Computed values

[DFT-HSE06] monoclinic MgAg2SnSe4 (C2, #5): strong-absorption onset (α = 10 μm⁻¹) = 2.351 eV, reflectance R at λ = 589 nm = 23.97 %, n(589 nm) = 2.888, imaginary part of the refractive index at 589 nm = 0.277, n(193 nm) = 2.484, imaginary part of the refractive index at 193 nm = 1.380
[SevenNet-0 (machine-learned potential)] V3Ru2Fe2 (R-3m) (remark: without LO-TO splitting): highest-frequency Γ mode without LO–TO splitting = 308 1/cm
[DFT-r2SCAN] tetragonal CuGaSnSe4 (I-4, #82): lattice parameter along the a axis = 5.609 Å, lattice parameter c = 11.19 Å
[HISS] monoclinic La2PdAl2 (C2/m, #12), (001) surface plane, 9.2 Å thin film (remark: doubtful: it includes the strain energy of another functional's geometry): surface energy = 1.06 J m-2
[SOGGA] trigonal Mo3MnGa2C2 (P3m1, #156): DOS within ~0.2 eV of EF = 0.519 states/eV per atom, spin polarization around the Fermi energy = -31.37 %, max. atomic spin moment ms = 2.043 Bohr magnetons
[DFT-r2SCAN] tetragonal Cu2MnGaSe4 (I-42m, #121), neutral Cu vacancy defect, supercell size: 32 atoms, reference: pure elements (remark: doubtful: it includes the strain energy of another functional's geometry): E_f = 0.94 eV
[DFT-PBEsol] trigonal CoPt2Ni9 (P-3m1, #164): volume per atom = 11.3 Å3/atom
[SevenNet-l3i5 (machine-learned potential)] ZrNi2Si2 (I4/mmm), (100) surface, 11.2 Å film: surface energy = 1.70 J m-2
[DFT-PBEsol] Ca2NiCuSn4 (Amm2): K0 = 63 GPa
[DD-r2SCANH] hexagonal GdInO3, Hf-for-Gd substitution (site 2 of 2), sublattice concentration 1/6: calculated width of the largest electronic gap close to EF = 3.151 eV, calculated energy of the lowest unoccupied state relative to the highest occupied state = 0.000 eV
[r2SCAN+D3(BJ)] trigonal TaCr2S6 (P-31m, #162): net spin moment = 0.56 Bohr magnetons per atom
[DFT (LDA)] monoclinic TiMn2S6 (C2/m, #12), 2D sheet, 2 ML: calculated Eg = 0.00 eV
[optB86b-vdW] cubic PdIn (Pm-3m, #221), Ta-for-In substitution, sublattice concentration 1/16 (remark: doubtful: it includes the strain energy of another functional's geometry): substitution energy = 1.07 eV
[DFT (LDA)] tetragonal Sc2CoIn (P4/mmm, #123), (110) surface plane, 8.9 Å thin film: DOS within ~0.2 eV of EF = 0.881 states/eV per atom, max. atomic spin moment ms = 0.001 Bohr magnetons
[PET-OMAD-S (machine-learned potential)] coldwellite (Pd3Ag2S): lowest optical phonon frequency at Γ (imaginary shown as negative) = 52.88 1/cm
[DFT (LDA)] triclinic AgCu3In (P-1, #2), (001) surface plane, 18.2 Å thin film: work function = 4.59 eV
[HISS] AlB2-type MgB2 (P6/mmm), F substituting for B, 1 in 48: DOS within ~0.4 eV of EF = 0.122 states/eV per atom
[DFT-r2SCAN] tetragonal ordered Li2S0.5Se0.5 (P4/mmm, #123): calculated Eg = 3.43 eV
[DFT (LDA)] chalcopyrite CdSnP2, Pb-for-Cd substitution, sublattice concentration 1/8 (remark: doubtful: it includes the strain energy of another functional's geometry): substitution energy = 1.64 eV
[DFT-PBEsol] orthorhombic BaCu2HfSe4 (I222, #23) (remark: without LO-TO splitting): highest-frequency Γ mode without LO–TO splitting = 279 1/cm
[DFT-HSE06] orthorhombic CaInBr3 (Cmcm, #63), (010) surface plane, 13.8 Å thin film: calculated minimum direct band gap = 3.949 eV
[DFT (LDA)] triclinic MoSiC2 (P1, #1): DOS within ~0.4 eV of EF = 0.388 states/eV per atom
[DFT-HSE06] Cs2Ti2Te3Se (P1): density = 4.080 g/cc, mean NN distance = 2.903 Å, lattice parameter along the a axis = 6.338 Å, b = 8.008 Å, lattice parameter c = 8.042 Å, average nearest-neighbor distance around Te (CN = 2) = 2.669 Å
[DFT-PBEsol] tetragonal ordered Mg0.8Zn0.2Se (I-4m2, #119): E_f = -1.10 eV/atom
[r2SCAN+D3(BJ)-ATM] chalcopyrite MgSiP2, S-for-P substitution, sublattice concentration 1/20 (remark: doubtful: it includes the strain energy of another functional's geometry): substitution energy = 0.26 eV
[WC] triclinic ordered Hf0.5Zr0.5MoO5 (P-1, #2) (remark: doubtful: it includes the strain energy of another functional's geometry): E_f = -2.58 eV/atom
[DFT-PBEsol] rhombohedral Nb3WVC5 (R3m, #160), neutral C vacancy defect (site 5 of 5), simulation box of 40 atoms: DOS within ~0.4 eV of EF = 0.447 states/eV per atom
[r2SCAN+rVV10] tetragonal Fe4Co5 (I4/mmm, #139), (100) surface plane, 8.4 Å thin film: net spin moment = 2.36 Bohr magnetons per atom
[r2SCAN+rVV10] trigonal ordered MoVS1.5Te2.5 (P3m1, #156): lattice parameter along the a axis = 3.421 Å, lattice parameter c = 26.65 Å
[PBEsol+DMFT] tetragonal Fe7Ir (P4/mmm, #123), Ag-for-Ir substitution, sublattice concentration 1/4: maximum PM-phase persistent d-shell moment = 2.202 Bohr magnetons, max. instantaneous d moment = 2.565 Bohr magnetons
[DFT-HSE06] Ni5Al, (010) film, about 11 Å thick ({110} on the underlying cubic axes), with Pt for the outermost Ni: net spin moment = 0.47 Bohr magnetons per atom
[DFT-PBEsol] monoclinic Ni5Co5Cu (Cm, #8): average nearest-neighbor distance around Cu (CN = 12) = 2.468 Å, average nearest-neighbor distance around Co (CN = 12) = 2.453 Å